Task: estimate the SOGGA result for the neutral Rh_Sn defect in Rh₃Sn [P6₃/mmc] (24-site supercell).
Answer: average DOS within approximately ±0.4 eV of the Fermi level 1.069 states/eV per atom

Q: What does HSE03 give for Al₆RhZn₂ [P6̄2m]?
A: The calculated energy band gap is 0.0 eV.

Q: What does DFT-r2SCAN give for P substituting for B in Pd2B [Pnnm] (1 in 8)?
A: The cell parameter a is 4.575 Å, the b-axis lattice constant is 5.367 Å, the lattice parameter c is 3.204 Å, the avg. dopant–NN distance (6 neighbors) is 2.267 Å and the relative change in mean atomic volume is 3.322 %.

Q: What does rVV10 give for a 2D sheet of GaInSTe [P3̄m1] (3 ML)?
A: The cleavage energy is 0.3 J/m2.

Task: estimate the SevenNet-l3i5 (machine-learned potential) result for the neutral Co_Zr defect (next to 8 Co and 6 Zr) in Co₂ZnZr₃ [P4/mmm] (24-atom supercell, referenced to the pure elements).
Answer: formation energy E_f 0.6 eV

Q: What does HSE06+D3(BJ) give for the Ge_Ta defect (13-fold site) in SeTa₂ [P4/nmm] (on 1 of 16 sublattice sites)?
A: The average DOS within approximately ±0.4 eV of the Fermi level is 0.344 states/eV per atom.

Q: What does rev-vdW-DF2 give for the Cr₅V(010) surface [Cmmm] (18.0 Å slab)?
A: The WF is 5.0 eV.

Q: What does WC give for Al₄BaS₄Se₄Sr [C222] (remark: doubtful)?
A: The CBM effective mass is 0.30 m_e.

Task: estimate the DFT-PBEsol result for the ordered Hf₀.₈Zr₀.₂C(110) surface [I4/m] (20.7 Å slab).
Answer: WF 3.8 eV

Task: estimate the DFT-r2SCAN result for the ordered Cd₀.₈Hg₀.₂Se(100) surface [I4̄m2] (4.3 Å slab).
Answer: valence band maximum below the vacuum level 5.9 eV

Task: estimate the DFT-HSE06 result for the (11-20) surface of Co4NiCu [P3m1] (3.7 Å film) (remark: doubtful: the run may have ended in a false, metastable or unconverged electronic or spin state).
Answer: WF 4.0 eV

Task: estimate the HISS result for the Cu_Ag defect (site 2 of 4) in AgAl [Fmm2] (on 1 of 12 sublattice sites).
Answer: average DOS within approximately ±0.4 eV of the Fermi level 0.296 states/eV per atom

Q: What does DFT-r2SCAN give for the Lu_Y defect in double perovskite Ba₂O₆SbY (on 1 of 4 sublattice sites)?
A: The substitution energy E_sub is 0.0 eV.

Task: estimate the DFT (LDA) result for the NbTa₅W₆(001) surface [Immm] (6.8 Å slab) (remark: doubtful: it includes the strain energy of another functional's geometry).
Answer: surface energy σ 3.6 J/m2

Q: What does PET-MAD-S 1.6 (machine-learned potential) give for the Se_P defect in BaGaO₈P₂ [C2/m] (on 1 of 8 sublattice sites)?
A: The substitution energy E_sub is 4.7 eV.

Task: estimate the MS2 result for F₈Lu₂Sr [C2/m].
Answer: calculated energy band gap 6.9 eV

Task: estimate the rVV10 result for Nb4TeSe3S4 [Pm].
Answer: mean bond length at the Se site for 3-fold coordination 2.622 Å and mean bond length at the Te site for 3-fold coordination 2.854 Å

Q: What does DFT-r2SCAN give for the As_Si defect in Mn5Si3-type Si₃Zr₅ (on 1 of 12 sublattice sites)?
A: The cell parameter a is 7.997 Å, the lattice parameter c is 5.572 Å, the avg. dopant–NN distance (11 neighbors) is 2.953 Å and the relative change in mean atomic volume is 0.064 %.

Q: What does BEEF-vdW give for the Zn_Al defect in rock salt aluminum nitride (on 1 of 16 sublattice sites) (remark: doubtful)?
A: The total spin magnetic moment of the cell is 0.313 Bohr magnetons and the maximum local spin moment is 0.022 Bohr magnetons.

Task: estimate the HISS result for Mo₂ReS₈Zr [Pmm2].
Answer: average DOS within approximately ±0.4 eV of the Fermi level 0.185 states/eV per atom

Task: estimate the DFT-r2SCAN result for a neutral Al vacancy (next to 4 Sb) in Al5PSb4 [I-4] (40-atom cell) (remark: doubtful: the moment doesn't fit the electron count, so bands are partly filled on this k-mesh).
Answer: total spin magnetic moment of the cell 0.750 Bohr magnetons and maximum local spin moment 0.071 Bohr magnetons

Q: What does DFT-HSE06 give for Bi substituting for Ca in orthorhombic CaVO3 [Pnma] (1 in 8)?
A: The average DOS within approximately ±0.4 eV of the Fermi level is 0.046 states/eV per atom, the spin polarisation near the Fermi level is 99.68 % and the maximum local spin moment is 0.999 Bohr magnetons.

Q: What does DFT-r2SCAN give for a (110)-oriented slab of AlAu₂ (roughly 8 angstroms thick)?
A: The average DOS within approximately ±0.2 eV of the Fermi level is 0.332 states/eV per atom.

Task: estimate the DFT-PBEsol result for the Ti_Ru defect in CsCl-type ruthenium aluminide (on 1 of 16 sublattice sites).
Answer: substitution energy E_sub 0.0 eV